First-principles data

crystal & symmetry & theory & remark & lattice constant b [Å] & mean distance to the nearest neighbour [Å] \\
\hline
lithium oxide (LiO$_8$) & C2, monoclinic & DFT-r2SCAN & doubtful & 6.017 & 1.318 \\